- Ba2BiF (space group Cmcm, no. 63): r2SCAN meta-GGA crystallographic density Dx 5.89 g/cm³, E_compound − E_competing phases 5 meV/atom, cohesive energy (E_coh) 4.13 eV atom⁻¹
- BaFe4O7 (space group P-31c): r2SCAN+U largest atom-resolved magnetic moment 3.95 μ_B, saturation magnetization 0.00 T, energy change from FM to the most stable non-FM ordering -280 meV per magnetic atom
- CsTi2F6 (space group C2/c, no. 15): r2SCAN+U cell volume per atom 16.8 Å^3/atom
- Ti2Nb2Ga (space group I4/mmm, no. 139): r2SCAN meta-GGA cell volume per atom 16.9 Å^3/atom
- MnFeBr4 (space group R-3m, no. 166): r2SCAN+U+rVV10 magnetic moment 0.17 Bohr magnetons per atom
- K2NiBr3Cl (space group Immm, no. 71): r2SCAN linear response, mean field mean-field Néel temperature T_N from linear-response theory 542 K
- NiRhP (space group P-62m, no. 189): derived from the RPA on formation and cohesion (on PBEsol's orbitals) formation energy per phosphorus atom in the random phase approximation -1.65 eV
- CsCuTe (space group Cmcm, no. 63): DFT (PBE) formation enthalpy -0.54 eV atom⁻¹
- NaMn2CuAs2 (space group I41md, no. 109): a study of an altermagnet's splitting in HSE06 (with r2SCAN's k-mesh correction) (remark: from a coarse k-mesh) HSE06 mean altermagnetic band splitting 0.149 eV
- Sc2Pt (space group Pnma, no. 62): r2SCAN meta-GGA crystallographic density Dx 7.75 g/cm³, E_compound − E_competing phases -69 meV/atom, cohesive energy (E_coh) 5.63 eV atom⁻¹, DOS at EF 0.96 per eV per atom
- Tm3ScO6 (space group R-3, no. 148): DFT (PBE) formation enthalpy -3.63 eV atom⁻¹
- SrCaO2 (space group R-3m): G0W0@r2SCAN, before the exciton computed G0W0 band gap without excitonic effects 5.86 eV